{"compound": "cubic Rh", "space_group": "Fm-3m", "system": "adsorbed H* on the (111) facet, step-bound H* with 2 edge-row and 1 foot-row Rh as bonded neighbors, 1 H* per 8.0 Å of close-packed B step (triangular microfacet), unreconstructed vicinal (332), 12.3 Å terraces", "method": "RPBE on rescaled PBEsol geometries", "remark": "not checked against measurements", "E − E(most stable terrace site) [eV]": 0.10}